Computed values

At the PET-OMAD-S (machine-learned potential) level, Al3AsSb2 (P-4m2, tetragonal) shows a volume of 26.9 Å³ per atom.

At the r2SCAN level, MgZn4 (I4/m, tetragonal) shows a volume of 15.4 Å³ per atom.

At the MACE-MPA-0 (machine-learned potential) level, Y3PdAg2 (C2/m, monoclinic) shows a volume of 23.5 Å³ per atom.

According to PBEsol, YAl3 (R-3m) has a volume of 18.8 Å³ per atom.

At the r2SCAN+SOC level, Sn2CGe (P63mc, hexagonal) shows a volume of 22.0 Å³ per atom.

At the HSE06 level, Cu4Zn2SiGeSe5S3 (P1, triclinic) shows a volume of 20.6 Å³ per atom.

According to PBEsol, Mn2OsSi (Pmmm, orthorhombic) (+2.4% biaxial strain in the (100) plane) (remark: doubtful) has a volume of 12.3 Å³ per atom.

According to PET-OMAD-S (machine-learned potential), MnCo (Pmma, orthorhombic) (at 8 GPa) has a volume of 9.7 Å³ per atom.